Simulation summary

With TM, we obtain for Cu4Ge2Se5S in P1 (remark: doubtful: it includes the strain energy of another functional's geometry) a formation energy referenced to the Cc phases of Cu₂GeSe₃ and Cu₂GeS₃ of 10.05 meV per atom.